{"compound": "Cu2 O3 Sr1", "space_group": "Cmmm", "system": "at 5 GPa", "method": "HSE06", "average DOS within approximately ±0.4 eV of the Fermi level [states/eV per atom]": 0.230}